Calculated properties

1. ZrTiSn (P6̄2m): PET-MAD-S 1.6 (machine-learned potential) atomic volume 21 Å³ per atom
2. V₅Mn₆Al (Immm), neutral vacancy on the vanadium sublattice (site 1 of 3), 24-atom cell: DFT (LDA) (remark: doubtful) average DOS within approximately ±0.4 eV of the Fermi level 0.776 states/eV per atom, spin polarization ratio near the Fermi energy -27.64 %, net spin magnetization integrated over the cell 8.892 Bohr magnetons, largest on-site spin moment 1.877 Bohr magnetons